DFT results

PBE0-D3(BJ)/SMD//B3LYP-D4 run on Hf–O scission reaction between H3PO4 and a water-solvated hafnium silicate cluster (HfF3-OSi(OH)3), 3 additional explicit waters, etchant concentration 1 mol L⁻¹, via initial coordination of the entering ligand to the metal, not the lowest route located (remark: this method missed its lab check; the metal has fewer neighbors than in many solids, so may react far more easily than its film; the metal may hold too few waters; ωB97M-V's barriers on metals are below measured ones; forms with a further bridge, which can be much lower, were left out) finished: Δ‡G at 25 °C (greatest increase from the reactants or any preceding local minimum) = 46.1 kJ/mol
r2SCAN-D4/SMD//B3LYP-D4 run on HF-mediated Si–O bond scission in the SiO2 model cluster Si(OH)2F-OSiH3 in water, 1 additional explicit water molecule(s), 1 M etchant, competing associative route other than the lowest path found (remark: this method missed its lab check; a structure keeps a stray imaginary mode) finished: Δ‡G at 25 °C (greatest increase from the reactants or any preceding local minimum) = 53.0 kJ/mol
r2SCAN-D4/SMD//B3LYP-D4 run on aqueous oxidation of the Ge-Ge bond of Ge(OGeH3)(GeH3)2-GeH3 (a cluster model of germanium under its native oxide) by H2O2, extra explicit H2O: 3, etchant: 1 mol/L, mechanism: one-step oxidation (remark: this method missed its lab check; another saddle is lower in this method; ωB97M-V's barriers for Ge and SiGe are far above those from measured etch rates) finished: Δ‡G at 25 °C (greatest increase from the reactants or any preceding local minimum) = 109.5 kJ/mol, log10 of the Eyring rate constant per bond (s⁻¹) at 25 °C and 1 M etchant = -6.4
ωB97M-V/SMD//B3LYP-D4 run on H3PO4 attack on the Si-O bond of the cluster Si(OH)3-OCH3 representing deposited SiO2, aqueous phase, 3 additional explicit water molecules, 1 M etchant, associative mechanism (remark: this method missed its lab check) finished: Δ‡G at 25 °C (greatest increase from the reactants or any preceding local minimum) = 66.8 kJ/mol, log10 of the Eyring rate constant per bond (s⁻¹) at 25 °C and 1 M etchant = 1.1, log k2 (Eyring, per bond, k2 in M⁻¹ s⁻¹, 25 °C, infinite dilution) = 1.1
r2SCAN-D4/SMD//B3LYP-D4 run on H3PO4-mediated Ga–O bond scission in the Ga2O3 model cluster Ga(OH)2(H2O)-OGa(OH)2(H2O) in water, 3 additional explicit H₂O, etchant at 1 mol L⁻¹, path starting with binding of the new group at the metal center (remark: this method missed its lab check; the metal has fewer neighbors than in many solids, so may react far more easily than its film; the metal may hold too few waters; ωB97M-V's barriers on metals are below measured ones; forms with a further bridge, which can be much lower, were left out) finished: Δ‡G at 25 °C (greatest increase from the reactants or any preceding local minimum) = 24.9 kJ/mol, log10 of the Eyring rate constant per bond (s⁻¹) at 25 °C and 1 M etchant = 8.4
r2SCAN-D4/SMD//B3LYP-D4 run on Si–N bond-breaking reaction between HF2⁻ and a cluster mimicking silicon nitride (SiF3-NHSiH3) under aqueous conditions, 6 additional explicit water molecules, 1 M etchant, associative mechanism (remark: this method missed its lab check; rough, as its top isn't a saddle; ωB97M-V's Si-N barriers are far below those from measured etch rates) finished: Δ‡G at 25 °C (greatest increase from the reactants or any preceding local minimum) = 35.8 kJ/mol, log10 of the Eyring rate constant per bond (s⁻¹) at 25 °C and 1 M etchant = 6.5
PBE0-D3(BJ)/SMD//B3LYP-D4 run on aqueous cleavage of the Sn-O bond of Sn(CH3)(OH)2-OSn(OH)2CH3 (a cluster model of a tin-oxo resist) by HO2⁻ (keeping its O-O bond), 3 additional explicit waters, etchant concentration 1 mol L⁻¹, via initial coordination of the entering ligand to the metal, not the lowest route located (remark: this method missed its lab check; the metal has fewer neighbors than in many solids, so may react far more easily than its film; the metal may hold too few waters; ωB97M-V's barriers on metals are below measured ones; forms with a further bridge, which can be much lower, were left out) finished: Δ‡G at 25 °C (greatest increase from the reactants or any preceding local minimum) = 33.9 kJ/mol
r2SCAN-D4/SMD//B3LYP-D4 run on aqueous Si-N bond rupture in Si(NH2)2(OH)-NHSiH3 (cluster model of Si3N4) through O-attack by NH2OH, 3 additional explicit water molecules, 1 M etchant, associative mechanism, second alternative to the lowest pathway found (remark: this method missed its lab check; rough, as a constrained structure stands in for a saddle; ωB97M-V's Si-N barriers are far below those from measured etch rates) finished: Δ‡G at 25 °C (greatest increase from the reactants or any preceding local minimum) = 67.1 kJ/mol
ωB97M-V/SMD//B3LYP-D4 run on acidic hydrolysis of Ge(OH)F2-OSiH3 (model cluster for the oxide of SiGe) at its Ge–O bond using H3O⁺ in aqueous medium, 3 additional explicit water molecules, 1 M etchant, associative mechanism (remark: this method missed its lab check; probably too high, as the hydronium must stay beside the bond) finished: Δ‡G at 25 °C (greatest increase from the reactants or any preceding local minimum) = 50.9 kJ/mol, log10 of the Eyring rate constant per bond (s⁻¹) at 25 °C and 1 M etchant = 3.9, log k2 (Eyring, per bond, k2 in M⁻¹ s⁻¹, 25 °C, infinite dilution) = 3.9
PBE0-D3(BJ)/SMD//B3LYP-D4 run on Si–N bond scission by aqueous HF/HCl in the SiN_x model cluster Si(OH)3-NHSi(OH)3, associative reaction path, 1 M etchant as a preformed complex, 3 added explicit waters (remark: this method missed its lab check; ωB97M-V's Si-N barriers are far below those from measured etch rates) finished: Δ‡G at 25 °C (greatest increase from the reactants or any preceding local minimum) = 16.6 kJ/mol, per-bond log10 TST rate (rate in s⁻¹) for 1 M preassociated etchant at T = 25 °C = 9.9
PBE0-D3(BJ)/SMD//B3LYP-D4 run on reaction SiF3-SiH2OH + F⁻ (Si-Si cleavage, aqueous, Si cluster model), 3 additional explicit water molecules, 1 M etchant, associative mechanism (remark: this method missed its lab check) finished: Δ‡G at 25 °C (greatest increase from the reactants or any preceding local minimum) = 90.9 kJ/mol, log10 of the Eyring rate constant per bond (s⁻¹) at 25 °C and 1 M etchant = -3.1
PBE0-D3(BJ)/SMD//B3LYP-D4 run on aqueous In–Sb oxidation reaction between Br2 and the In(OH)2(H2O)–SbH2 molecular cluster model of InSb, 3 extra explicit H2O, [etchant] = 1 M, one-step oxidation, not the lowest path found (remark: this method missed its lab check; the metal has fewer neighbors than in many solids, so may react far more easily than its film; the metal may hold too few waters; ωB97M-V's barriers on metals are below measured ones) finished: Δ‡G at 25 °C (greatest increase from the reactants or any preceding local minimum) = 0.0 kJ/mol